First-principles data

| Formula | Symmetry | System | Theory | Result |
|---|---|---|---|---|
| Ti2Ni | I4/mmm | -1.2% biaxial strain in the (001) plane | r2SCAN+rVV10 | near-Fermi-level density of states (DOS, window half-width ≈ 0.2 eV) 0.721 states/eV per atom; Fermi velocity averaged over the Fermi surface 3.648 10⁵ m/s; elastic strain energy 2.448 meV per atom; half-trace of the in-plane stress tensor (compression negative) -2.134 GPa |
| Co2C | Pnnm | - | rMS-RPBEl | near-Fermi-level density of states (DOS, window half-width ≈ 0.2 eV) 0.903 states/eV per atom |